When 2H-YCuO2 is calculated with GW (G0W0@r²SCAN), the onset of strong absorption (10 per μm) is 3.790 eV, the reflectance at 589 nm is 13.55 %, the refractive index at 589 nm is 2.165, the extinction coefficient at 589 nm is 0.000, the refractive index at 193 nm is 1.869 and the extinction coefficient at 193 nm is 0.408.